DFT results

C7Hf5Zr2 [I4/mmm, no. 139] by HSE06 → electronic DOS in a window of about ±0.4 eV centered on the Fermi energy 0.101 states/eV per atom
ReS2Se2W [Cm, no. 8], two-dimensional crystal, N = 2 layers by rev-vdW-DF2 (remark: doubtful) → workfunction 4.34 eV
BaMg3O6Sr2 [C2, no. 5] by HSEsol → cell volume per atom 15.4 Å3/atom
NV8(100) surface [P42/mnm, no. 136], film 8.6 angstroms in thickness by SevenNet-l3i5 (machine-learned potential) → surface energy σ 2.54 J/m^2